Simulation summary

Ta3SbO10 (space group Pm) / HSE06@PBE / calculated smallest direct gap: 3.183 eV
In3GaP4 (space group P-4m2), +0.8% biaxial strain in the (001) plane / DFT (PBE) / energy relative to the unstrained cell: 0.889 meV/atom / mean in-plane stress, positive in tension: 0.724 GPa
wurtzite CdTe (space group P63mc) / DFT (PBEsol) / lattice constant a: 4.585 Å / lattice constant c: 7.520 Å / density: 5.822 g/cm³ / mean distance to the nearest neighbour: 2.811 Å / shortest distance from Te to its first shell of neighbours: 2.811 Å / longest distance from Te to its first shell of neighbours: 2.816 Å [experiment: a = 4.58, c = 7.5 Å (wurtzite), density 5.9 g/cm³ (wurtzite, 300 K)]
cubic Cs3AlF6 (space group Fm-3m), under uniaxial strain of -0.5% in the [110] direction / DFT (r2SCAN) / lowest optical phonon at the zone centre (negative if imaginary): -35.56 cm⁻¹ / mean electronic relative permittivity: 2.208 / long-wavelength refractive index (mean over directions): 1.486
Li2MoO4 (space group Fd-3m) / DFT (r2SCAN) (remark: doubtful) / hole mass (harmonic mean over directions): 1.904 m_e
LuGa2AlS6 (space group R3), +4.5% (0001) biaxial strain, out-of-plane dimension fixed / DFT (PBEsol) / mean distance to the nearest neighbour: 2.433 Å / shortest distance from Lu to its first shell of neighbours: 2.705 Å / longest distance from Lu to its first shell of neighbours: 2.705 Å
alpha-quartz SiO2 / GW (G₀W₀@PBE) / calculated band gap: 8.83 eV [experiment: band gap 9.0 eV (quartz, approximate)]
wurtzite AlN (space group P63mc) / DFT-LDA / elastic constant C33: 378.2 GPa / elastic constant C44: 115.8 GPa [experiment: C33 395 GPa (hexagonal, single crystal, 298 K), C44 120 GPa (wurtzite, 300 K)]
CaOsO2Se (space group P4/mmm) / SevenNet-0 (machine-learned potential) / elastic constant C44: 1.43 GPa / Poisson's ratio (Hill average): 0.421
Sb2Se2Te, two-dimensional crystal, in-plane strain: -3%, biaxial / DFT (PBE) / electron affinity: 4.35 eV
AgCu2Sn (space group F-43m) / MACE-MPA-0 (machine-learned potential) / volume: 16.4 Å³/atom
Cd2OTe (space group P3m1), pressure: 2 GPa / PET-OMat-S (machine-learned potential) / volume: 24.4 Å³/atom
TiMo (space group Cmmm), -2.4% [010] uniaxial strain, lateral dimensions fixed / EAM (force field) (remark: doubtful: it relaxed to a cell whose proportions differ from the given one's by over 8%; without LO-TO splitting) / highest zone-center phonon: 301 cm-1
ordered Hf0.5Zr0.5S2 (space group P2/m), +2% (100) biaxial strain, out-of-plane dimension fixed / SevenNet-0+D3(BJ) (machine-learned potential) / energy relative to the unstrained cell: 8.956 meV/atom / mean in-plane stress, positive in tension: 3.191 GPa
ordered In0.75Ga0.25N (space group P63mc) / GFN1-xTB (tight binding) / volume: 16.1 Å³/atom
ordered Zr0.25Ti0.75O2 (space group P-4m2), biaxial ε∥ = -3.6%, (110) plane / DFT (PBEsol) / calculated band gap: 1.90 eV